At the PBEsol level, ordered Sn₀.₅Ge₀.₅Se₀.₅Te₀.₅(110) surface [P4mm, no. 99] (d_slab = 5.9 Å) shows an ionization potential of 4.2 eV. At the MACE-MPA-0 (machine-learned potential) level, a neutral Au vacancy defect in As1 Au1 O4 [C2/c, no. 15] (supercell size: 36 atoms, reference: pure elements) (remark: doubtful: it relaxed to a cell whose proportions differ from the given one's by over 8%) shows a formation energy of 4.2 eV. According to PBE, V substituting for Mo in TiMoAl6 [C2/m] (1 in 6) (remark: doubtful: it includes the strain energy of another functional's geometry) has a substitution energy of 0.1 eV. At the MACE-MPA-0 (machine-learned potential) level, intermetallic RhCo(100) surface [C2/m, no. 12] (d_slab = 12.5 Å) shows a surface energy of 2.0 J/m2. According to PW91, the (100) surface of LaNi2Ge2 [I4/mmm] (6.2 Å film) (remark: doubtful) has a density of states within about 0.2 eV of the Fermi level of 0.711 states/eV per atom. At the PBE0@PBE level, ordered Hf₀.₅Zr₀.₅O₂(010) surface [P2₁/m, no. 11] (d_slab = 5.4 Å) shows a computed band gap of 5.5 eV. At the r²SCAN level, intermetallic VCo₂Sn(110) surface [Fm-3m, no. 225] (d_slab = 4.3 Å) (remark: doubtful) shows a magnetic moment of 0.2 μB/atom. According to PBE, the (100) surface of FeSbAs [Pmn21] (6.0 Å film) (remark: doubtful) has a density of states within about 0.2 eV of the Fermi level of 1.062 states/eV per atom.